First-principles data

When a neutral Al-on-P antisite in Al2PSb [P-4m2] (32-atom cell) is calculated with GGA-PBE, the mean outward relaxation of the nearest neighbours around the defect is 0.152 Å and the maximum atomic displacement in the host lattice is 0.263 Å.
When a bromine-for-tellurium substitution (next to 2 Mo and 1 W) in a sheet of WMoTe₄ (12.5% Br) is calculated with r²SCAN, the calculated electronic gap between occupied and empty levels is 0.000 eV.
When a (110)-oriented surface of tetragonal TiRu₂Al [P4/mmm] (6.4 Å film) is calculated with GGA-PBE, the calculated electronic band gap is 0.00 eV.
We ran PET-OMat-S (machine-learned potential) on tetragonal Fe₅Rh₂Pd₃ [P4/mmm] and found that its Voigt–Reuss–Hill shear modulus is 67.45 GPa, its Young's modulus (Voigt–Reuss–Hill average) is 174.8 GPa, its C11 is 242.8 GPa, its C12 is 35.36 GPa, its C13 is 133.8 GPa and its C33 is 230.2 GPa.
When a (100)-oriented surface of orthorhombic In₂SeS [Pmn2₁] (6.1 Å film) is calculated with PET-OMat-S (machine-learned potential), the surface energy per unit area is 0.49 J/m^2.
We ran GFN1-xTB (tight binding) on rhombohedral Sn₂GeSi₅ [R3m] and found that its Voigt–Reuss–Hill shear modulus is 29.69 GPa, its Young's modulus (Voigt–Reuss–Hill average) is 77.90 GPa, its C11 is 108.0 GPa, its C12 is 46.17 GPa, its C13 is 45.06 GPa and its C33 is 135.4 GPa.
When a (110)-oriented surface of cubic Li₃In [Fm3̄m] (4.7 Å film) is calculated with GGA-PBE, the surface energy per unit area is 0.56 J/m^2.
When a (110)-oriented surface of tetragonal MoGeSi [I4mm] (9.2 Å film) is calculated with DFT-LDA (remark: doubtful: it includes the strain energy of another functional's geometry), the surface energy per unit area is 2.31 J/m^2.